LAK on r2SCAN geometries run on amorphous InGaZnO4 cooled from the melt at 270 K/ps, O atom (bonded to 1 Ga and 2 Zn at 1.85 to 1.97 Å), non-defective cell, melt-quench realization 1 (remark: such values missed their lab check; a learned potential made the glass; the sign means little, as η is near 1) finished: NQCC C_Q for ¹⁷O = 4.96 MHz
r²SCAN run on non-crystalline In-Zn oxide of metal composition In:Zn = 2:1, O atom (bonded to 3 In and 1 Zn; 3.23 Å from the defect) at interstitial H (charge +1; as a hydroxyl; nearest metals Zn at 2.3 Å, In at 2.6 Å, In at 2.6 Å, Zn at 2.6 Å and In at 2.9 Å) (remark: such values missed their lab check; a learned potential made the glass) finished: NQCC C_Q for ¹⁷O = -1.37 MHz, quadrupolar asymmetry parameter η_Q = 0.56
optB88-vdW//r2SCAN+rVV10 run on amorphous Si3N4 with 4.3×10¹⁴ cm⁻² NH2 and 4.3×10¹⁴ cm⁻² NH, tricarbonyl(trimethylenemethane)ruthenium adsorbed, 1.16 nm² periodic slab model (remark: not checked against measurements; one patch of a glass that a learned potential made; the slab has a lower form) finished: non-dissociative adsorption energy (negative if bound) = -0.78 eV
transition-state theory on rev-vdW-DF2//r2SCAN+rVV10 run on Cl-covered Si(001)-2×1, strained by −3.0% in its plane, reaction C (second layer) + Si (top layer) → C (top layer) + Si (second layer) (direct exchange between the top two layers; the two bonded atoms swap places directly, with no adatom or vacancy to help), 2.22 nm² cell (remark: not checked against measurements) finished: lg(k/s⁻¹) at 400 °C = -12.2, lg(k/s⁻¹) at 600 °C = -6.3, lg(k/s⁻¹) at 800 °C = -2.6, lg(k/s⁻¹) at 1000 °C = 0.0